At the r²SCAN+rVV10 level, Se-site As in PdSiS2Se (C2/m, monoclinic) (1 in 6) shows a net spin magnetization integrated over the cell of 1 μB and a largest atomic spin magnetic moment of 0.180 μB.
At the DFT (PBEsol) level, a MnHf3N(110) slab (Cmcm, orthorhombic) (6.2 Å film) shows a workfunction of 3.44 eV.
According to DFT (r2SCAN), Hf8C4N3 (C2/m, monoclinic) has a DOS within ~0.4 eV of EF of 0.229 states/eV per atom.
According to HSE06+D3(BJ), a neutral Br interstitial in VBr2 (P-3m1) (27-atom cell) (remark: not the ground state) has a theoretical widest DOS gap near the Fermi level EF of 1.987 eV, a theoretical HOMO-LUMO energy gap ΔEHL of 1.331 eV, a net spin magnetization integrated over the cell of 26 μB and a largest atomic spin magnetic moment of 2.728 μB.
At the r²SCAN-L level, Fe3Co2Mn (P-3m1, trigonal) shows a DOS within ~0.4 eV of EF of 0.802 states/eV per atom, a spin polarization near the Fermi level of 25.25 % and a largest atomic spin magnetic moment of 2.651 μB.
At the PET-OMat-S (machine-learned potential) level, Hf-site W (6-fold site) in Hf3Ge2 (P4/mbm, tetragonal) (1 in 18) shows a ΔE_sub of 1.55 eV.
According to BLYP, the (11-20) surface of CrMo2CN2 (P-6m2) (4.2 Å film) has a workfunction of 3.73 eV.
At the DFT (r2SCAN) level, Nb substituting for Hf in RaSrHfSnO6 (F-43m) (1 in 4) shows a length of lattice vector a of 8.276 Å, an average distance from the impurity site to the 6 nearest atoms of 2.059 Å and a relative change in mean atomic volume of -0.254 %.
At the DFT (PBEsol) level, an Ir6VTi5(001) slab (Immm, orthorhombic) (6.1 Å film) shows a DOS within ~0.2 eV of EF of 1.142 states/eV per atom.
At the r²SCAN+rVV10 level, the (010) surface of Cr5Fe3 (Cmmm) (5.9 Å film) (remark: doubtful) shows a workfunction of 4.87 eV.
At the rVV10 level, an atomically thin sheet of SnHf3Se6Te2 (Cm, monoclinic) (2 layers) (remark: doubtful) shows a workfunction of 5.61 eV.
According to DFT (r2SCAN), GaNi4V (P-1, triclinic) has a DOS within ~0.4 eV of EF of 0.812 states/eV per atom, a shear modulus (VRH average) of 75.94 GPa, an E_VRH of 203.5 GPa, a Poisson's ratio (Hill) of 0.340, a polycrystalline P-wave velocity of 5.980 km s⁻¹ and a polycrystalline transverse sound velocity of 2.947 km s⁻¹.
According to hybrid DFT (HSE06), a film with its surfaces parallel to the (10-10) planes of Co3Hf2Ge (about 9 Å thick (on the ordered crystal's own axes), with Cu for the outermost Co) has a theoretical bandgap energy of 0.00 eV.
At the r²SCAN+D3(BJ) level, S-site Si in 1T-niobium disulfide (P-3m1, trigonal) (12.5% Si) shows a length of lattice vector a of 3.355 Å, a cell parameter along the c axis of 5.639 Å, an average distance from the impurity site to the 3 nearest atoms of 2.597 Å and a relative change in mean atomic volume of -4.978 %.
At the DFT (PBEsol) level, MAX-phase GaV2C shows a formation energy per atom of -0.60 eV/atom.
According to HISS, TaIrSi (Pnma) has a DOS within ~0.4 eV of EF of 0.151 states/eV per atom.
According to DFT (PBEsol), Al4RhNi (P4/mmm, tetragonal) has a volume per atom of 15.7 Å^3/atom.
According to DFT (PBEsol), the neutral O self-interstitial in rhombohedral potassium niobate (35-atom cell, from the pure elements) has an E_f of 1.40 eV.
At the DFT (PBEsol) level, Ge substituting for W in hP12-WB2 (P63/mmc) (1 in 16) shows a DOS within ~0.4 eV of EF of 0.301 states/eV per atom.
According to DFT (PBEsol), Al-site Cd in AlPtU (P-62m, hexagonal) (1 in 9) has a length of lattice vector a of 6.863 Å, a cell parameter along the c axis of 4.163 Å, an average distance from the impurity site to the 12 nearest atoms of 3.016 Å and a relative change in mean atomic volume of 0.805 %.
According to PET-MAD-S 1.6 (machine-learned potential), a Sn2InSe4(110) slab (I-42d, tetragonal) (3.5 Å film) has a surface energy per unit area of 0.42 J/m².
According to hybrid DFT (HSE06), Co4RhTi5 (P4/mmm, tetragonal) has a net magnetization of 0.45 μB/atom.
According to AM05, a neutral interstitial H atom in Bi2WO6 (bismuth tungstate) (P42/mnm, tetragonal) (36-atom cell) has a net spin magnetization integrated over the cell of 0.999 μB.
According to GAM, a Rb5H3Cl2(100) slab (C2/m, monoclinic) (12.5 Å film) has an electron affinity χ of 1.27 eV.
According to hybrid DFT (HSE06), a neutral Zn vacancy in ZnNiCaSr (R3m, rhombohedral) (28-atom cell) has a DOS within ~0.4 eV of EF of 0.523 states/eV per atom.
At the DFT (r2SCAN) level, Pt substituting for Ni (site 3 of 3) in Fe6CoNi3 (P4mm) (8.33% Pt) shows a DOS within ~0.4 eV of EF of 0.708 states/eV per atom, a spin polarization near the Fermi level of -64.99 %, a net spin magnetization integrated over the cell of 82.35 μB and a largest atomic spin magnetic moment of 2.984 μB.
According to DFT (PBEsol), Cd6S2SeTe3 (Cm, monoclinic) has a formation energy per atom of -0.46 eV/atom.
At the hybrid DFT (HSE06) level, a Sn3Co2RuSc3(10-10) slab (P-62m, hexagonal) (19.2 Å film) shows a net magnetization of 0.19 μB/atom.
According to DFT (PBEsol), Rb-site Cs in CdRbCO3F (P-6c2, hexagonal) (1 in 6) has a ΔE_sub of 0.07 eV.
At the DFT (r2SCAN) level, the (100) surface of Y2Rh2Au (P4/mbm) (3.6 Å film) shows an average distance from each atom to its closest neighbor of 2.672 Å, a film thickness (nucleus to nucleus) of 1.836 Å and a shortest interatomic distance d_min of 2.652 Å.
At the mTASK level, corundum-type indium sulfide shows a theoretical bandgap energy of 1.90 eV. Experiment gives In2S3 (I41/amd) a band gap of 2.1 eV.
According to EV93, a neutral Hf vacancy (8-fold site) in Hf2NiSi2 (C2/m) (30-atom cell) (remark: doubtful: the average over energy may be far from the value at the Fermi level itself, and can even change the other way) has a DOS within ~0.4 eV of EF of 0.493 states/eV per atom.